GaCa5 [No. 123]; r²SCAN; number of electrons in occupied 4s states per Ga atom: 1.7; band center ε_4s − EF of occupied Ga states: -5.73 eV; number of electrons in occupied 4p states per Ga atom: 3.1; band center ε_4p − EF of occupied Ga states: -1.33 eV
La2AuSb [Cmcm]; r²SCAN+rVV10; number of electrons in occupied 5d states per La atom: 2.1; number of electrons in occupied 4f states per La atom: 0.2; band center ε_4f − EF of occupied La states: -1.83 eV; number of electrons in occupied 5d states per Au atom: 9.6; band center ε_5d − EF of occupied Au states: -4.82 eV; number of electrons in occupied 5s states per Sb atom: 1.5